{"formula": "diamond cubic Si", "sg": "Fd-3m", "case": "Ge on Si's site next to interstitial N, charge -1", "xc": "r2SCAN meta-GGA", "remark": "such values missed their lab check; one k-point can split like atoms by about 0.3 eV; the frozen core may make Si's shifts 10 to 20% too large", "initial-state Si 2p BE shift vs. pristine bulk (one atom, 5.0 Å from defect center) [eV]": -0.25, "initial-state Si 2p BE shift vs. pristine bulk (one atom, 5.1 Å from defect center) [eV]": -0.23, "initial-state Si 2p BE shift vs. pristine bulk (one atom, 6.3 Å from defect center) [eV]": -0.44}
{"formula": "α-quartz SiO2", "sg": "P3221", "case": "Hg on Si's site, charge -2", "xc": "r2SCAN meta-GGA", "remark": "such values missed their lab check; the frozen core may make Si's shifts 10 to 20% too large", "initial-state Si 2p BE shift vs. pristine bulk (one atom, 3.1 Å from defect center) [eV]": -2.29, "initial-state contribution to the Si 2p XPS binding-energy shift from the pristine crystal, averaged over 2 atoms 3.2 Å from the defect centre [eV]": -2.45, "initial-state Si 2p BE shift vs. pristine bulk (one atom, 3.4 Å from defect center) [eV]": -2.65}